Computed values

crystal; case; method; remark; ¹⁷O NMR quadrupolar coupling parameter C_Q [MHz]; quadrupolar asymmetry parameter η_Q
InGaZnO4 (amorphous, quench rate = 270 K/ps); O atom (bonded to 2 Ga and 2 Zn at 1.89 to 2.08 Å), quenched structure 8, no defects; r2SCAN; "such values missed their lab check; a learned potential made the glass"; -2.42; 0.65